Simulation summary

gaseous TeMe(CF3)⁺, doublet, cation of: methyl(trifluoromethyl)tellurium by ωB97X-D3(BJ) -> zero-point energy 1.386 eV
gaseous SeI2⁺, doublet, cation of: selenium diiodide by ωB97X-D3(BJ) -> zero-point energy 0.042 eV